Computed values

We ran ωB97X-D3(BJ) on gaseous SeMe(NHtBu) (name: (tert-butylamido)(methyl)selenium) and found that its zero-point energy is 4.821 eV.

We ran HSE06 on r²SCAN geometries on an In atom (with a share of the trapped electrons; neighbours O at 2.13, 2.19 and 2.21 Å; nearest metal Ga at 2.80 Å; 4.32 Å from the defect) at interstitial H (charge -1; as a hydroxyl; nearest metals Ga at 2.3 Å, Zn at 2.6 Å, Ga at 2.6 Å, In at 2.8 Å and Zn at 2.9 Å) in amorphous indium gallium zinc oxide with an atomic ratio of In:Ga:Zn = 1:4:1 (remark: such values missed their lab check, which had only other elements; a learned potential made the glass; metals trap two of the electrons, and in HSE06 such forms are almost never as stable as charge +1; includes a lasting rearrangement of the glass) and found that its quadrupole coupling C_Q of ¹¹⁵In is -362 MHz and its field-gradient asymmetry η is 0.45.

We ran HSE06 ΔSCF on r²SCAN+rVV10 geometries on a C atom (in C2H5; bonded to 2 H and C, and to Ge of the surface) of the adsorbed product of the step Ge-H* + ZnEt2 → Ge-Et* + ZnHEt on H-terminated Ge(100)-(2×1) (one H per dimer atom) (at a coverage of 0.78/nm²) (remark: not checked against measurements; the product may have lower forms) and found that its core-level C 1s binding-energy shift (relative to C bonded to 3 H and C in gaseous ZnEt2) is -1.64 eV.

We ran HSE06 on r²SCAN+rVV10 geometries on anatase TiO₂:Sc,P (1 Sc and 1 P at Ti sites, 16-formula-unit cell) (stress-free P1 structure, lowest-energy arrangement identified) (remark: not checked against measurements) and found that its computed band gap is 3.7 eV.

When an ordered monolayer of the phosphonic acid C6H7O3P (R-PO(OH)2 → RPO3H* + ½ H2, R = phenyl) on clean Ir(111) (Γ = 4.49 molecules nm⁻², 2/cell) is calculated with rev-vdW-DF2 (remark: this kind of calculation missed its lab check; such tilts were far too large), the mean tilt of the tails from the surface normal is 18.5 degrees.

When a complex of hydrogen with silicon-site boron close to where HfO₂ meets (001)-oriented Si (3.1 Å deep in Si, interface 1, top HfO₂/Si(001) interface) is calculated with HSE06 (remark: one site in one model; the passivant doesn't stay bonded at the defect), the net spin moment (charge state -2) is 0.00 μB.

We ran transition-state theory with Eckart tunneling on ωB97M-V//ωB97X-D3(BJ) on the reaction of SiCl₃F with HCl to form SiCl₄ and HF in the gas phase (remark: this method missed its lab check on rates) and found that its log10 of the rate constant in cm³ molecule⁻¹ s⁻¹ (100 °C, high-pressure limit) is -37.6, its log10 of the rate constant in cm³ molecule⁻¹ s⁻¹ (200 °C, high-pressure limit) is -32.4, its log10 of the rate constant in cm³ molecule⁻¹ s⁻¹ (300 °C, high-pressure limit) is -29.0 and its log10 of the rate constant in cm³ molecule⁻¹ s⁻¹ (400 °C, high-pressure limit) is -26.6.

We ran HSE06-D3(BJ)//r²SCAN+rVV10 on the ligand transfer F* + Si(CH3)3(OCH3) → OCH3* + SiF(CH3)3, which hands OCH3 to a top Li atom (originally bonded to 5 F) on LiF(100) (1.18 nm² cell) (remark: r2SCAN+rVV10 missed its lab check on barriers; a lower path may exist; a surface atom is also pulled from its site; the product has a lower form) and found that its overall barrier (largest rise from any state to a later one, desorption included) is 3.22 eV.